Formula, Space group, System, Method, Remark, Result
scheelite-type YVO4, I41/a, "neutral V-on-Y antisite, 24-atom cell", AM05, -, net spin magnetization integrated over the cell 2 μB; maximum site-projected spin moment 1.815 μB
Hf2PdGe2, P4/mbm, -, PET-MAD-S 1.6 (machine-learned potential), without LO-TO splitting, highest Γ-point phonon frequency 260 cm⁻¹
Ca1 Ir1 Ta1, #129, -, PET-MAD-S 1.6 (machine-learned potential), -, ΔEf -0.48 eV per atom
Fe5 Ga1(100), #12, 3.4 Å thick, DFT-r2SCAN, -, electronic DOS in a window of about ±0.2 eV centered on the Fermi energy 0.669 states/eV per atom; maximum site-projected spin moment 3.042 μB
S1 Zr3, #1, -, DFT-r2SCAN, -, electronic DOS in a window of about ±0.4 eV centered on the Fermi energy 0.735 states/eV per atom
B3 Co1 Fe1 Ni1, #8, "Cu at the Ni position (Cu_Ni) (site 2 of 2), 1 of 6 replaced", PET-OMat-S (machine-learned potential), -, substitution energy E_sub 1.19 eV
Mo5 S3 Se7, #8, "nanosheet, 1 layer thick", r2SCAN+D3(BJ), -, mean NN distance 2.464 Å; thickness between the outermost atoms 3.429 Å; lattice parameter a 3.264 Å; unit cell dimension b 28.22 Å
Ga4 Ir1 Pt3 Sr2, #21, "In at the Ga position (In_Ga) (site 3 of 3), 1 of 12 replaced", DFT-r2SCAN, -, substitution energy E_sub 0.77 eV